With PBEsol+U+SOC, we obtain for HP-LaPdSn a theoretical E_gap of 0.00 eV. Calculations on Li2RbPSe4 in I-42m with DFT-PBEsol yield a C33 of 32.24 GPa, a C44 of 10.36 GPa, a frequency of the highest optical mode at Γ in the computed cell of 418.4 cm-1, a Poisson's ratio (Voigt–Reuss–Hill average) of 0.293, an aggregate compressional wave velocity V_P of 3.398 km/s and a speed of sound (shear waves, polycrystal) of 1.840 km/s.